DFT-PBEsol predicts that cubic cobalt sesquioxide (Ia-3, no. 206) has a VRH shear modulus G of 122.5 GPa, an isotropic Young's modulus in the Voigt–Reuss–Hill (VRH) scheme of 317.6 GPa, an elastic modulus C11 of 407.1 GPa, an elastic modulus C12 of 186.1 GPa and an elastic modulus C44 of 131.2 GPa.

PET-OMat-S (machine-learned potential) gives orthorhombic Al4 Co1 Cu2 (Cmmm, no. 65) a VRH shear modulus G of 76.39 GPa, an isotropic Young's modulus in the Voigt–Reuss–Hill (VRH) scheme of 189.7 GPa, a Poisson's ratio (Voigt–Reuss–Hill average) of 0.241, an isotropic aggregate VP of 6.678 km/s, a S-wave velocity of the polycrystalline material of 3.898 km/s and an elastic Debye temperature θD of 535.7 K.

MACE-MPA-0 (machine-learned potential) gives tetragonal Au2 Fe3 (P4/mmm, no. 123) a VRH shear modulus G of 50.97 GPa, an isotropic Young's modulus in the Voigt–Reuss–Hill (VRH) scheme of 136.9 GPa, an elastic modulus C11 of 201.6 GPa, an elastic modulus C12 of 102.5 GPa, an elastic modulus C13 of 130.1 GPa and an elastic modulus C33 of 178.9 GPa.

PET-OMat-S (machine-learned potential) gives hexagonal Ge1 Pt1 U1 (P-62m, no. 189) a VRH shear modulus G of 23.94 GPa, an isotropic Young's modulus in the Voigt–Reuss–Hill (VRH) scheme of 67.24 GPa, an elastic modulus C11 of 134.6 GPa, an elastic modulus C12 of 98.87 GPa, an elastic modulus C13 of 108.8 GPa and an elastic modulus C33 of 171.5 GPa.